DFT results

orthorhombic ZnAlSbSe (Pmm2) was studied in r²SCAN+rVV10, averaged at 300 K, where its mean hole mass equals 0.32 mₑ. Within r²SCAN, averaged at 300 K, hexagonal YMgSnH (P$\bar{6}$m2) is found to have a mean hole mass of 1.02 mₑ. hexagonal In$_{2}$GaAlO$_{6}$ (P$\bar{6}$m2) was studied in a calculation of effective masses (r²SCAN on HSE06's structure, without spin-orbit coupling), where its mean hole mass equals 3.95 mₑ, its density-of-states mass of the electrons equals 0.27 mₑ, its electron mass in the lightest direction equals 0.27 mₑ, its electron mass in the heaviest direction equals 0.28 mₑ, its electrons' distance to the next band at their edge equals 2.20 eV and its density-of-states mass of the holes equals 12.51 mₑ. ZnZr(BO3)2 (R-3) was studied in r²SCAN, averaged at 300 K, where its mean hole mass equals 1.39 mₑ. trigonal NaLiHgS$_{2}$ (P3m1) was studied in r²SCAN, averaged at 300 K, where its mean hole mass equals 1.65 mₑ. Within r²SCAN+U, averaged at 300 K, rhombohedral LiMnBr$_{3}$ (R$\bar{3}$) is found to have a mean hole mass of 4.30 mₑ. Within r²SCAN+rVV10, averaged at 300 K, BiBr2Cl (Pnma) is found to have a mean hole mass of 2.46 mₑ. rhombohedral SrMgSn$_{2}$O$_{6}$ (R3) was studied in r²SCAN, averaged at 300 K, where its mean hole mass equals 4.69 mₑ.